Simulation summary

- hexagonal Zr₆NiSe₂ (space group P6̄2m): SevenNet-l3i5 (machine-learned potential) (remark: without LO-TO splitting) highest optical phonon frequency at Γ 234 cm⁻¹
- orthorhombic FeNi₇B₄ (space group Cmm2): DFT (PBEsol) (remark: without LO-TO splitting) highest optical phonon frequency at Γ 568 cm⁻¹
- Au3Cd2AsO6 (space group C2/m): MACE-MPA-0 (machine-learned potential) (remark: without LO-TO splitting) highest optical phonon frequency at Γ 564 cm⁻¹
- TaTiCo4Al2 (space group P4/mmm): SevenNet-l3i5 (machine-learned potential) (remark: without LO-TO splitting) highest optical phonon frequency at Γ 278 cm⁻¹
- Mg2CuAlSe4 (space group I-42m): vdW-DF (remark: without LO-TO splitting) highest optical phonon frequency at Γ 331 cm⁻¹
- UPt (space group Cmcm): DFT (PBEsol) (remark: doubtful: a label or description may not fit the structure that was computed; without LO-TO splitting) highest optical phonon frequency at Γ 160 cm⁻¹
- tetragonal Fe₄CoMn₄ (space group I4/mmm): SevenNet-l3i5 (machine-learned potential) (remark: without LO-TO splitting) highest optical phonon frequency at Γ 323 cm⁻¹
- tetragonal HfFeIr₂Co₂Al₂ (space group P4̄m2): MACE-MPA-0 (machine-learned potential) (remark: without LO-TO splitting) highest optical phonon frequency at Γ 340 cm⁻¹
- orthorhombic Sn₃N₄ (space group Pnma): DFT (PBEsol) (remark: without LO-TO splitting) highest optical phonon frequency at Γ 717 cm⁻¹
- rhombohedral Y₃Ag₂Al₇ (space group R3̄m): PET-MAD-S 1.6 (machine-learned potential) (remark: without LO-TO splitting) highest optical phonon frequency at Γ 368 cm⁻¹
- TaIrNi2 (space group P4/mmm): DFT (PBEsol) (remark: without LO-TO splitting) highest optical phonon frequency at Γ 244 cm⁻¹
- tetragonal Mn₂Al (space group I4/mmm): MACE-MPA-0 (machine-learned potential) (remark: without LO-TO splitting) highest optical phonon frequency at Γ 260 cm⁻¹